r²SCAN with spin–orbit coupling gives holes in Sr2SnF8 in C2/m, no. 12 a S (900 K, doping 1e+18 cm⁻³) of 829 uV/K, a S (900 K, doping 1e+19 cm⁻³) of 630 uV/K, a S (900 K, doping 1e+20 cm⁻³) of 432 uV/K and a S (900 K, doping 1e+21 cm⁻³) of 236 uV/K.

r²SCAN with spin–orbit coupling gives n-type carriers in CaAu2F12 in C2, no. 5 (remark: The electrons are so heavy that they may hop rather than move in bands, which the calculation assumes) a S (900 K, doping 1e+18 cm⁻³) of -840 uV/K, a S (900 K, doping 1e+19 cm⁻³) of -642 uV/K, a S (900 K, doping 1e+20 cm⁻³) of -444 uV/K and a S (900 K, doping 1e+21 cm⁻³) of -244 uV/K.

r²SCAN with spin–orbit coupling gives electrons in AgAlP2S6 in C2 a S (900 K, doping 1e+18 cm⁻³) of -629 uV/K, a S (900 K, doping 1e+19 cm⁻³) of -434 uV/K, a S (900 K, doping 1e+20 cm⁻³) of -258 uV/K and a S (900 K, doping 1e+21 cm⁻³) of -152 uV/K.

r²SCAN with spin–orbit coupling gives n-type carriers in BaGaAlO4 in C2, no. 5 a S (900 K, doping 1e+18 cm⁻³) of -528 uV/K, a S (900 K, doping 1e+19 cm⁻³) of -332 uV/K and a S (900 K, doping 1e+20 cm⁻³) of -151 uV/K.